Computed values

Cu2InTeS2 (Cc, #9); r²SCAN; density of states at the Fermi level: 0.50 per eV per atom
Nd2Ru3Ge5 (Ibam); r²SCAN; density of states at the Fermi level: 0.16 per eV per atom
YAgAu4 (F-43m, #216); r²SCAN; density of states at the Fermi level: 0.49 per eV per atom
Sc4Rh2In5 (P2/m, #10); r²SCAN; density of states at the Fermi level: 0.51 per eV per atom
Ni2Pd6Pt (C2/m, #12); r²SCAN; density of states at the Fermi level: 0.90 per eV per atom
Ta4Cr3Fe (Pmmm, #47); r²SCAN; density of states at the Fermi level: 0.61 per eV per atom
Zr2Ti (Cmcm, #63); r²SCAN; density of states at the Fermi level: 0.91 per eV per atom
Sc2FeZn6 (C2/m, #12); r²SCAN; density of states at the Fermi level: 0.47 per eV per atom
TiIr2 (C2/m, #12); r²SCAN; density of states at the Fermi level: 0.46 per eV per atom
Rb8Au5Br (I-4, #82); r²SCAN; density of states at the Fermi level: 0.67 per eV per atom
Ca3Sn4Te8 (C2/m, #12); r²SCAN+rVV10; density of states at the Fermi level: 0.23 per eV per atom
ZrNiPdAl (P-3m1, #164); r²SCAN; density of states at the Fermi level: 0.63 per eV per atom
Sr2Ag3AuSb4 (P-4m2, #115); r²SCAN+rVV10; density of states at the Fermi level: 0.26 per eV per atom
WMoRh6 (P-6m2); r²SCAN; density of states at the Fermi level: 0.81 per eV per atom
Y2Ir3Ge (R-3m, #166); r²SCAN; density of states at the Fermi level: 0.59 per eV per atom
ordered Sc3.5Ga1.5N (Cmmm, #65); r²SCAN; density of states at the Fermi level: 0.41 per eV per atom
Ti3VNi12 (P4/mmm, #123); r²SCAN; density of states at the Fermi level: 0.27 per eV per atom
Sc2NSe (R-3m, #166); r²SCAN; density of states at the Fermi level: 0.42 per eV per atom
Hf3ZnO (Cmcm, #63); r²SCAN; density of states at the Fermi level: 0.51 per eV per atom
BaIn (Cmcm); r²SCAN; density of states at the Fermi level: 0.27 per eV per atom
Yb2Pd6In13 (C2/m, #12); r²SCAN; density of states at the Fermi level: 0.34 per eV per atom
Zr4Pd2In5 (P2/m); r²SCAN; density of states at the Fermi level: 0.47 per eV per atom
MnPd2Pt9 (P4/mmm, #123); r²SCAN; density of states at the Fermi level: 1.32 per eV per atom
Sc2NiIr (P4/mmm); r²SCAN; density of states at the Fermi level: 0.52 per eV per atom